Calculated properties

According to r2SCAN ΔSCF, Na substituting for Zn next to a S monovacancy in sphalerite (zinc sulfide) (charge +1, atom: S with 3 Zn at 2.28 to 2.30 Å and 1 Na at 2.63 Å, 2.6 Å from the defect) (remark: such values missed their lab check, which had only other elements) has a S 2p core-electron binding energy shift (ΔCEBE) relative to the pristine lattice of -0.29 eV, an initial-state component of the sulfur 2p XPS chemical shift, referenced to the defect-free host of -0.40 eV and a final-state contribution to the S 2p core-level shift relative to the perfect crystal of 0.11 eV.